First-principles data

Compound	Space group	Case	Method	Mean isomer shift against Ir metal [mm/s]
Ir₄Sb₃SnSr₂	P4̄m2	Mössbauer signal from 193Ir nuclei	DFT (r2SCAN)	-0.59
Y2Ir3PdGe4	P-4m2	193Ir Mössbauer spectrum	DFT (r2SCAN)	0.39
In₂Ir₂Sr	P2₁/m	Mössbauer signal from 193Ir nuclei	DFT (r2SCAN)	0.68
Ir₃Pd	I4/mmm	Mössbauer signal from 193Ir nuclei	DFT (r2SCAN)	0.03